Computed values

harmonic transition-state theory on rev-vdW-DF2 predicts that HF* → F* + H* on F-precovered Rh(111) (11.9 F atoms/nm²) (supercell area of 1.01 nm²) (remark: this method missed its lab check on clean surfaces' barriers; the barrier may be too high, as the path starts above the reactants' lowest state; a lower path, on which other bonds change too, may exist; only an estimate, as no saddle converged) has a log10 of the backward rate constant in s⁻¹ (300 °C, per site at unit coverages) of 11.2 and a log10 of the reaction probability per collision from the gas (300 °C, if the layer doesn't block it) of -18.8. harmonic transition-state theory on r²SCAN+rVV10//rev-vdW-DF2 gives the reaction Si2H6* → 2 SiH3* on Si-terminated tetragonal MoSi2(112) precovered with 19.4 Mo per nm² (1.24 nm² cell) (remark: the same calculation in rev-vdW-DF2 missed its lab check on clean surfaces' barriers; the surface itself rearranges; an adsorbed state may be short-lived; the layer rearranges into a lower form than its reference; the path may rise further; only an estimate, as no saddle converged; further bonds break past the saddle) a log10 of the backward rate constant in s⁻¹ (300 °C, per site at unit coverages) of -11.3. harmonic transition-state theory on rev-vdW-DF2 predicts that the reaction SiH4* + F* → SiH3* + HF* on Ir(211) precovered with 12.8 F per nm² (1.09 nm² cell) (remark: this method missed its lab check on clean surfaces' barriers; the layer rearranges into a higher form than its reference, and a lower one may exist; an adsorbed state may be short-lived; a pose with a barely broken bond is lower; the products may have a lower form, or attract) has a log10 of the backward rate constant in s⁻¹ (300 °C, per site at unit coverages) of -0.3. harmonic transition-state theory on RPBE//rev-vdW-DF2 gives CH₃OH* → CH₂OH* + H* on Mo(110) precovered with 8.9 Cl/nm² (supercell area of 1.12 nm²) (remark: the layer rearranges into a higher form than its reference, and a lower one may exist) a log10 of the backward rate constant in s⁻¹ (300 °C, per site at unit coverages) of 11.9 and a log10 of the reaction probability per collision from the gas (300 °C, if the layer doesn't block it) of -24.7.